Computed values

When the band of the Hf-O stretch of OH bonded to Hf (mixed with the bend of OH bonded to Hf; one mode per cell) at the reacting site after the step Hf-O-H* + SiMe3(NMe2) → Hf-O-SiMe3* + HNMe2 (earlier: HfCl4 binds at O-H and loses Cl as HCl, then H2O replaces the grafted group's Cl with OH, releasing HCl (three times)) on hydroxylated (101) face of α-cristobalite SiO₂ with 4.9 OH nm⁻² present as single silanols (cell area 1.6 nm²) is calculated with PBEsol (remark: another conformer than in r2SCAN+rVV10; the product may have lower forms), the avg. bond length (stretching bonds) is 1.998 angstrom.